DFT results

SnGeSi2O8 in P1
functional: MACE-MPA-0+D3(BJ) (machine-learned potential)
mean atomic volume: 15 Å^3/atom

rutile tin dioxide in P42/mnm
functional: PBE0@PBE
computed widest band gap in the vicinity of the Fermi level: 3.099 eV
computed highest occupied to lowest unoccupied eigenvalue gap: 3.099 eV
experiment: band gap = 3.7 eV (rutile, 0 K)

rhombohedral thallium arsenic selenide (Tl3AsSe3) in R3m
functional: HSE06@PBE
computed widest band gap in the vicinity of the Fermi level: 1.303 eV
computed highest occupied to lowest unoccupied eigenvalue gap: 1.303 eV
experiment: band gap = 1.3 eV

rhombohedral CoNiSi4 in R-3m, Mn substitutional on Ni (Mn_Ni), 1 in 4
functional: SevenNet-l3i5 (machine-learned potential)
energy of substitution: -0.2 eV

orthorhombic ordered Si0.5Ge0.5 in Pmna, P substitutional on Ge (P_Ge), under -3% of biaxial strain in the (001) plane, 12.5% P
functional: DFT-PBEsol
unit-cell parameter a: 3.813 Å
b lattice parameter: 7.626 Å
c: 5.657 Å
average nearest-neighbor distance at the 4-coordinate dopant site: 2.368 Å
atomic volume change ΔΩ/Ω0: -0.428 %

TiTaCN in R3m, Nb substituting for Ta, 1 in 7
functional: DFT (r2SCAN)
energy of substitution: 0.0 eV

triclinic Ca3CdC4O12 in P-1
functional: DFT (r2SCAN)
remark: doubtful
hole effective mass mh* harmonically averaged over directions: 4.449 m_e

rhombohedral PbSnSSe (11-20) in R3m, 4.3 Å film
functional: PBE0@PBE
computed Eg^dir: 2.776 eV

Si3Sn in P-4m2, neutral Sn vacancy, under +1.6% of biaxial strain in the (001) plane, 32-atom cell, Si-rich
functional: DFT (r2SCAN)
E_form: 4.1 eV

orthorhombic ordered Ge0.5Si0.5O2 (100) in Cmmm, 12.3 Å film
functional: HSE06@PBE
computed Eg: 4.5 eV

hexagonal NbWS4 in P-6m2, Cl substitutional on S (Cl_S) (next to 3 Nb), 6.25% Cl
functional: PBE+D3(BJ)
DOS within ~0.4 eV of EF: 0.278 states/eV per atom

monoclinic WMo2S6 in Cm, ultrathin sheet, 1 layer
functional: hybrid DFT (HSE06)
VBM depth below vacuum: 6.2 eV